Simulation summary

compound & case & functional & d(O–Ga) for the 3 closest Ga atoms [Å] & O–Ga bond-stretching force constant (3 nearest Ga neighbours) [eV/Å²] & separation between oxygen and its 4th closest neighboring gallium atom [Å] & O–Ga stretching force constant for the 4th nearest Ga atom [eV/Å²] \\
\hline
gallium(III) phosphide (GaP) & $\mathrm{O_{P}}$, charge state +1 & r2SCAN & 2.03 & 3.3 & 3.13 & -1.2 \\